First-principles data

With r²SCAN, we obtain for Pb$_{3}$BiV$_{3}$O$_{12}$ (Cc) an E$_{form}$ of -2.10 eV/atom. Calculations on La2O2Te (I4/mmm) with B3LYP yield an E$_{form}$ of -3.31 eV/atom.